Simulation summary

## monoclinic Sc₂O₃(100) slab, top layer half a plane of O, then ScO
r2SCAN meta-GGA results
ESS − EV (filled surface states): 0.23 eV
direction-averaged surface stress (tensile positive): -0.5 N/m

## NaSbF₆(100) slab (space group No. 225), top layer F, then NaSbF₄
r2SCAN meta-GGA results
ESS − EV (filled surface states): 0.13 eV
direction-averaged surface stress (tensile positive): 0.2 N/m

## Ba₂TiS₄(100) slab (space group No. 62), top layer Ba, then 2 S, S, Ti and BaS
r2SCAN+rVV10 results
ESS − EV (filled surface states): 0.38 eV
direction-averaged surface stress (tensile positive): 0.3 N/m

## ScAlO₃ perovskite(001) slab (space group No. 62), top layer O, then 2 O and Sc
r2SCAN meta-GGA results
ESS − EV (filled surface states): 0.10 eV
depth of empty surface states below the conduction band minimum: 0.77 eV
direction-averaged surface stress (tensile positive): 6.1 N/m

## BaMoF₆(11̄0) slab (space group No. 2), top layer F, then F and F
r2SCAN+U results
ESS − EV (filled surface states): 0.38 eV
direction-averaged surface stress (tensile positive): 0.6 N/m

## Mg₄CdS₅(100) slab (space group No. 119), top layer Mg₄CdS₅, then Mg₄CdS₅
r2SCAN meta-GGA results
ESS − EV (filled surface states): 0.28 eV
direction-averaged surface stress (tensile positive): 0.0 N/m

## In₂VO₅(100) slab (space group No. 33), top layer O, then In, O, O and InV
r2SCAN+U results
ESS − EV (filled surface states): 0.27 eV
depth of empty surface states below the conduction band minimum: 0.12 eV
direction-averaged surface stress (tensile positive): 1.1 N/m

## HfTi₂Ni₄Sb₄(101) slab (space group No. 121), top layer half a plane of Sb, then Ni
r2SCAN meta-GGA results
ESS − EV (filled surface states): 0.38 eV
depth of empty surface states below the conduction band minimum: 0.27 eV
direction-averaged surface stress (tensile positive): 1.2 N/m

## BaNbF₇(101̄) slab (space group No. 11), top layer F, then 2 F, F, Nb, Ba and 2 F
r2SCAN meta-GGA results
ESS − EV (filled surface states): 0.52 eV
direction-averaged surface stress (tensile positive): 0.5 N/m

## SrAgTeF(101) slab (space group No. 129), top layer Sr, then AgF
r2SCAN meta-GGA results
ESS − EV (filled surface states): 0.42 eV
direction-averaged surface stress (tensile positive): -0.3 N/m

## Cr₄GeS₈(100) slab (space group No. 216), top layer 2 S, then 2 S and 2 Cr
r2SCAN meta-GGA results
ESS − EV (filled surface states): 0.12 eV
direction-averaged surface stress (tensile positive): 0.9 N/m

## DyTaO₄(001) slab (space group No. 13), top layer O, then O and DyTa
r2SCAN meta-GGA results
remark: 4f levels left out
ESS − EV (filled surface states): 0.39 eV
direction-averaged surface stress (tensile positive): 3.2 N/m

## Ca₃Sn₂O₇(110) slab (space group No. 36), top layer O (out of CaO), then Ca (out of CaO) and SnO₂
r2SCAN meta-GGA results
ESS − EV (filled surface states): 0.32 eV
depth of empty surface states below the conduction band minimum: 0.44 eV
direction-averaged surface stress (tensile positive): 1.0 N/m

## orthorhombic SrBi₂Nb₂O₉(110) slab, top layer O, then O, Bi and NbO
r2SCAN meta-GGA results
ESS − EV (filled surface states): 0.17 eV
direction-averaged surface stress (tensile positive): -0.2 N/m

## Li2ZnSiO4 (space group Pmn21), (120) surface, ending in Li over O, Zn, half a plane of O and LiO
r2SCAN meta-GGA results
ESS − EV (filled surface states): 0.24 eV
direction-averaged surface stress (tensile positive): -0.1 N/m

## CsLiCdP₂O₇(110) slab (space group No. 26), top layer 2 Cs, then O
r2SCAN meta-GGA results
ESS − EV (filled surface states): 0.37 eV
depth of empty surface states below the conduction band minimum: 0.27 eV
direction-averaged surface stress (tensile positive): -0.1 N/m

## α-cristobalite GeO2 (space group P41212), (101) surface, ending in O over O and Ge
r2SCAN meta-GGA results
ESS − EV (filled surface states): 0.69 eV
depth of empty surface states below the conduction band minimum: 0.27 eV
direction-averaged surface stress (tensile positive): 0.5 N/m

## Sr₂ZnSbN(001) slab (space group No. 11), top layer Sr, then Sb
r2SCAN+rVV10 results
ESS − EV (filled surface states): 0.11 eV
direction-averaged surface stress (tensile positive): 0.4 N/m

## YMoN₃(110) slab (space group No. 15), top layer half a plane of N, then Y
r2SCAN meta-GGA results
ESS − EV (filled surface states): 0.46 eV
direction-averaged surface stress (tensile positive): 1.1 N/m

## Cr2O3 (space group R-3c), (0001) surface, ending in Cr over 3 O
r2SCAN+U results
ESS − EV (filled surface states): 0.41 eV
depth of empty surface states below the conduction band minimum: 0.75 eV
direction-averaged surface stress (tensile positive): -1.0 N/m

## K₂Pb(OH)₆(112̄0) slab (space group No. 148), top layer half a plane of H, then O, half a plane of H and O
r2SCAN meta-GGA results
ESS − EV (filled surface states): 0.12 eV
direction-averaged surface stress (tensile positive): 0.0 N/m

## TcSbO₂F₈(010) slab (space group No. 14), top layer half a plane of O₂F₂, then Tc, 2 F, F, 2 F, SbOF₂, SbOF₂, 2 F, F, 2 F, Tc, O₂F₂ and Tc
r2SCAN+rVV10 results
ESS − EV (filled surface states): 0.13 eV
depth of empty surface states below the conduction band minimum: 0.85 eV
direction-averaged surface stress (tensile positive): 0.2 N/m

## Y(SeO₃)F(001) slab (space group No. 11), top layer YF, then 2 O
r2SCAN meta-GGA results
ESS − EV (filled surface states): 0.57 eV
direction-averaged surface stress (tensile positive): 0.9 N/m

## BaMg₂Si₂O₇(112̄) slab (space group No. 15), top layer Ba (out of BaO), then Ba, O (out of BaO) and 4 O
r2SCAN meta-GGA results
ESS − EV (filled surface states): 0.90 eV
depth of empty surface states below the conduction band minimum: 0.44 eV
direction-averaged surface stress (tensile positive): -0.4 N/m

## Y6MoO12 (space group R-3), (21-34) surface, ending in Y6MoO12 over Y6MoO12
r2SCAN meta-GGA results
ESS − EV (filled surface states): 0.90 eV
direction-averaged surface stress (tensile positive): 0.4 N/m

## InAlN₂(100) slab (space group No. 33), top layer InN, then Al
r2SCAN meta-GGA results
ESS − EV (filled surface states): 0.46 eV
depth of empty surface states below the conduction band minimum: 0.22 eV
direction-averaged surface stress (tensile positive): -1.3 N/m

## NaBa₂ReO₆(110) slab (space group No. 225), top layer 2 O, then NaBa₂ReO₂
r2SCAN meta-GGA results
ESS − EV (filled surface states): 0.33 eV
direction-averaged surface stress (tensile positive): 0.1 N/m

## HgCd₂S₃(010) slab (space group No. 36), top layer HgCd₂S₃, then HgCd₂S₃
r2SCAN+rVV10 results
ESS − EV (filled surface states): 0.12 eV
direction-averaged surface stress (tensile positive): 0.0 N/m

## NaInGe2O6 (space group C2/c), (110) surface, ending in O over InO
r2SCAN meta-GGA results
ESS − EV (filled surface states): 0.12 eV
direction-averaged surface stress (tensile positive): 1.5 N/m

## BaMg₂(PO₄)₂(011̄2) slab (space group No. 148), top layer O, then Mg, O and O
r2SCAN meta-GGA results
ESS − EV (filled surface states): 0.39 eV
depth of empty surface states below the conduction band minimum: 1.02 eV
direction-averaged surface stress (tensile positive): 1.2 N/m

## antarcticite (CaCl₂·6H₂O), (101̄0) slab, top layer H, then ClH₂
r2SCAN+rVV10 results
ESS − EV (filled surface states): 0.52 eV
direction-averaged surface stress (tensile positive): 0.5 N/m

## parawollastonite (CaSiO₃) (space group No. 14), (001) slab, top layer O, then Ca and SiO
r2SCAN meta-GGA results
ESS − EV (filled surface states): 0.47 eV
depth of empty surface states below the conduction band minimum: 0.25 eV
direction-averaged surface stress (tensile positive): 0.5 N/m